Calculated properties

Compound; Symmetry; System; Functional; Remark; Result
CsKPdBr4; I-4m2; -; AM05; -; calculated band gap 1.50 eV
W3MoC2Si2; P3m1; -; r²SCAN; -; volume 12.8 Å³/atom
TaMo2Pt; Ama2; -; GGA-PBEsol; -; bulk modulus 270 GPa
sulfurous anhydride; Ama2; -; MN15-L; -; calculated band gap 5.30 eV
Sn2AlNbO6; Pmm2; -; OFR2; doubtful: it includes the strain energy of another functional's geometry; formation energy -2.16 eV/atom
BaCuSnGe2; I4mm; -; r2SCAN+SOC; -; volume 23.2 Å³/atom
Sc2Te; I4/mmm; (001) in-plane biaxial strain of +1.5%; GGA-PBEsol; -; "density of states within about 0.2 eV of the Fermi level 1.000 states/eV per atom; energy relative to the unstrained cell 3.986 meV/atom; mean in-plane stress, positive in tension 1.828 GPa"
RbInO2; R3m; -; mBJ; doubtful; hole mass (harmonic mean over directions) 2.207 m_e
ordered BeS0.5Se0.5; P-4m2; (100) in-plane biaxial strain of +2%; GGA-PBEsol; -; "energy relative to the unstrained cell 6.976 meV/atom; mean in-plane stress, positive in tension 3.748 GPa"
LiYSe2; P4/mmm; -; GW (G0W0 from r2SCAN); -; calculated band gap 1.38 eV
PbCO2Cl; C2/m; -; vdW-DF-C09; -; calculated smallest direct gap 2.854 eV
BaLaCuO4; I4mm; (001) in-plane biaxial strain of +1%; r²SCAN; -; volume 14.1 Å³/atom